Computed values

Crystal, Symmetry, System, Theory, Remark, Result
OH⁻ attack on a Ti(OH)3-OTi(OH)3 cluster representing TiO2 with Ti–O bond rupture in aqueous medium, -, "etchant 1 mol dm⁻³, 1 additional explicit solvent water, hydrolytic cleavage", r²SCAN-D4/SMD//B3LYP-D4, "this method missed its lab check; the metal has fewer neighbors than in many solids, so may react far more easily than its film; the metal may hold too few waters; with so few waters the barrier may be far off; ωB97M-V's barriers on metals are below measured ones; forms with a further bridge, which can be much lower, were left out", "Δ‡G at 25 °C (greatest increase from the reactants or any preceding local minimum) 28.7 kJ mol⁻¹; log10 k (Eyring, per bond, k in s⁻¹, 25 °C, 1 M etchant) 7.8"
gas-phase dissociative electron attachment e⁻ + Cu(OH)(iPr-amd) → Cu(OH) + iPr-amd⁻, -, "iPr-amd: N,N'-diisopropylacetamidinato", B2GP-PLYP-D3(BJ)//ωB97X-D3(BJ), not checked against measurements, reaction threshold energy from thermochemistry at 0 K 0.37 eV
germanium, Fd-3m, "ordered alloy formed by replacing 1 out of every 16 Ge atoms with Pb, Ge15Pb (F-43m), uncharged cell, pure shear stress on (111) along [11-2], other stresses zero", DFT-r2SCAN, -, shear-induced dilatation at 21% shear strain -0.8 %; shear-induced dilatation at 24.5% shear strain -1.2 %; shear-induced dilatation at 28% shear strain -1.7 %; shear-induced dilatation at 31.5% shear strain -2.3 %; shear-induced dilatation at 35% shear strain -2.9 %; shear-induced dilatation at 38.5% shear strain -3.9 %
a shorted capacitor of polar (Pca21) ZrO2 (001) between W(110) electrodes, -, "8 cation planes thick, bcc W strained to fit the film, abrupt single-domain model, polarization counted from cubic fluorite, with 1/2 H added for each outermost cation at its top interface, polarized toward the top interface", PBEsol on r²SCAN+rVV10 geometries, the same calculation in HSE06 missed its lab check, n-type Schottky barrier with polarisation pointing away from the interface 1.32 eV; conduction-band offset from the electrode Fermi level (P toward the interface) 1.46 eV; hole injection barrier at the electrode from which the polarization points away 2.53 eV; Schottky barrier for holes Φ_Bp (P toward the contact) 2.39 eV